## a P vacancy near the interface of Al2O3 on In-terminated InP(001), 4.9 Å into the InP from interface 2, the lower cation-terminated (001) face of InP against Al2O3, at a site bonded to 4 In
HSE06 results
remark: one site in one model; a metastable level; this method missed its lab check
0/-1 CTL relative to the InP VBM: 0.96 eV
thermodynamic transition level (0/-1), energy below the conduction band edge of InP: 0.37 eV
defect level (0/-1) above EV of a-Al2O3: 2.22 eV
EC − Et (0/-1, a-Al2O3): 3.22 eV

## In_P point defect near the interface of a coherent In0.5Ga0.5As epilayer on InP(001), 2.1 Å into the InP from interface 1, at a site bonded to 4 In
HSE06 results
remark: one site in one model; one charge is only metastable; this method missed its lab check
-1/-2 CTL relative to the InP VBM: 1.35 eV
thermodynamic transition level (-1/-2), energy below the conduction band edge of InP: -0.03 eV